First-principles data

Formula & System & Functional & Remark & Result \\
\hline
O on N's site with added H near the interface of Si3N4 on the polar faces of Al0.25Ga0.75N & 4.1 Å into the Al0.25Ga0.75N from interface 1, the metal face, (0001), of Al0.25Ga0.75N against Si3N4 & r2SCAN & one site in one model; the passivant doesn't stay bonded at the defect; not checked against measurements & BE w.r.t. free H atom (positive = bound, E$_{F}$ at Al$_{0.25}$Ga$_{0.75}$N CB edge) 1.99 eV \\
α-cristobalite SiO2(101) with 4.9 single silanols per nm² & reaction O-H* + AlH3(NMe3) → O-AlH2(NMe3)* + H2 (first ligand exchange), 1.63 nm² cell & HSE06-D3(BJ)//r²SCAN+rVV10 with a CCSD(T) cluster correction & r2SCAN+rVV10 missed its lab check on barriers & largest minimum-to-saddle energy rise 0.47 eV; energy of the transition state with respect to the infinitely separated reactants -0.31 eV; backward barrier, taken as the largest minimum-to-saddle rise 1.85 eV \\
In-Ga-Zn oxide (amorphous, 3:1:1 metal atomic ratio) & O atom (bonded to 4 In; 3.19 Å from the defect) at an O vacancy (charge 0; the missing O was bonded to 2 In, 1 Ga and 1 Zn; nearest metals Ga at 1.4 Å, In at 2.0 Å, In at 2.2 Å, Zn at 2.6 Å and Ga at 3.2 Å) & r2SCAN & such values missed their lab check; a learned potential made the glass; it may ionize in a larger cell & ¹⁷O NMR quadrupolar coupling parameter C_Q -2.45 MHz; asymmetry parameter of the nuclear quadrupole interaction 0.35 \\
an O vacancy near the interface of SiO2 on GaN(1-100) & 3.9 Å into the amorphous SiO2 from interface 1, at a site bonded to 2 Si & TASK & one site in one model; the same calculation in HSE06 missed its lab check & E(+2/0) − E$_{V}$, with E$_{V}$ of GaN 0.55 eV \\